Within DFT (r2SCAN), orthorhombic Pd2Th5O12 in #65 is found to have a formation energy from the elements of -3.35 eV/atom.
trigonal Bi6Te2S in #164 was studied in r2SCAN+D4, where its formation energy from the elements equals -0.18 eV/atom.
Within DFT (r2SCAN), SrRu2As2 in I4/mmm is found to have a ρ_calc of 7.34 g/cm3, a decomposition energy ΔEd (compound minus competing phases) of -117 meV per atom, an atomization energy per atom of 4.79 eV/atom and a density of states at the Fermi energy of 0.33 per eV per atom.
Within DFT (r2SCAN), orthorhombic Ta5Ag in #65 is found to have a bulk modulus of 196 GPa.
triclinic Ba4Mn3Po(PO4)8 in #2 was studied in r2SCAN+U, where its ρ_calc equals 4.24 g/cm3 and its decomposition energy ΔEd (compound minus competing phases) equals 22 meV per atom.
Within hybrid DFT (HSE06), orthorhombic Al2Mo3O12 is found to have a calculated bandgap energy of 5.43 eV.
Within r2SCAN+rVV10, monoclinic CsTeO3F in #14 is found to have a magnetic moment of 0.00 μB per atom.
Within DFT (r2SCAN), cubic NiSbAs in #198 is found to have a formation energy from the elements of -0.20 eV/atom.
rhombohedral Rb2Y2S3 in #166 was studied in rev-vdW-DF2, where its magnetic moment equals 0.00 μB per atom.
Within G₀W₀@r2SCAN (with r2SCAN's spin-orbit coupling added), calcite-type InBO3 in #167 is found to have a calculated ΔEg (direct minus fundamental, SOC-corrected G0W0) of 0.48 eV.
Within DFT (r2SCAN), rhombohedral Li2MoO4 in #148 is found to have a self-trapping energy of the hole polaron of 0.67 eV and a STH level depth of 1.73 eV.
rhombohedral Pb3ZnTi4O12(10-11) surface in #146 was studied in DFT (r2SCAN), where its specific surface energy equals 0.75 J m⁻².
Within DFT (r2SCAN), hexagonal Hf3AgC2 in #194 is found to have a volume of 15.4 Å³/atom.
The (001) surface of ZnTiSiO5 in Cc was studied in DFT (r2SCAN), where its specific surface energy equals 1.10 J m⁻².
tetragonal Li4CaCr3O12 in #122 was studied in DFT (r2SCAN), where its formation energy from the elements equals -2.20 eV/atom.
Within DFT (r2SCAN), monoclinic ScZrCo2Si2 in #11 is found to have an average formation energy E_f for a vacancy set of 2.53 eV.
Within DFT (r2SCAN), orthorhombic Np2P2H(010) surface in #72 (remark: on (010), N next to Np, H to Np and P) is found to have a r2SCAN activation energy for dissociation of adsorbed NH3 of 1.26 eV, an energy barrier for dissociating gaseous NH3 on the surface (r²SCAN) of 0.47 eV and a r2SCAN transition-state energy for NH3 dissociation of 0.47 eV.
Within hybrid DFT (HSE06), cubic ordered In0.25Al0.75P in #215 is found to have a calculated bandgap energy of 2.41 eV.
Within r2SCAN+D4, monoclinic Bi6NbO8Cl7 in #11 is found to have a volume of 18.8 Å³/atom.
tetragonal GaTiO3F in #84 (face: (6 6 1)) was studied in r2SCAN, with faces that a learned potential relaxed and DFT didn't, where its nanoparticle formation energy ΔEf at a size of 5 nm, using slab models relaxed only with a machine-learned interatomic potential equals -2.803 eV/atom.
Within r2SCAN+rVV10 with independent particles and HSE06's gap, at long wavelengths, Al5Si4C4N5 in P3m1 (gap: HSE06, wavelength: 589, thickness: 500) is found to have a static refractive index in the independent-particle approximation of 2.26 and a zero-frequency birefringence at the independent-particle level of 0.002.
monoclinic ordered In0.25Ga0.75Te in #6 was studied in r2SCAN+rVV10, where its volume equals 31.9 Å³/atom.
Within HSE06 with spin-orbit coupling, rhombohedral NaBiS2 in #166 is found to have an Eg,dir − Eg (HSE06+SOC) of 0.08 eV and a SOC-induced band gap narrowing (HSE06) of 0.65 eV.
Within r2SCAN+rVV10, tetragonal CdAu2O4 in #88 is found to have a formation energy from the elements of -0.63 eV/atom.
orthorhombic Ba3VSe5 in #62 was studied in r2SCAN+rVV10, where its volume equals 30.6 Å³/atom.
Within DFT (r2SCAN), monoclinic Li3CaMgPN4(010) surface in #11 is found to have a specific surface energy of 1.07 J m⁻².
Within RPBE, the (001) surface of CuCo4Pd2Te12 in C2 (remark: relaxed again to a volume 9% larger than its try's) is found to have a RPBE adsorption energy of CH3 of 0.79 eV.
Cu7Ga8Se16 in P-4 was studied in RPBE (remark: −0.90 eV on another face), where its relative adsorption energy Ead(H) − Ead(OH) at the RPBE level equals -0.50 eV.
trigonal PaCo2 in #164 was studied in r2SCAN+rVV10, where its ρ_calc equals 11.81 g/cm3, its decomposition energy ΔEd (compound minus competing phases) equals 247 meV per atom, its atomization energy per atom equals 5.50 eV/atom and its density of states at the Fermi energy equals 1.16 per eV per atom.
Within hybrid DFT (HSE06), orthorhombic Bi2ZrO5 in #62 is found to have a magnetic moment of 0.00 μB per atom.
Within DFT (r2SCAN), monoclinic CoGe is found to have a G-modulus of 96 GPa and a Young's modulus of 241 GPa.
Within DFT (r2SCAN), monoclinic Zr4W3Re5(100) surface in #6 is found to have a specific surface energy of 2.89 J m⁻².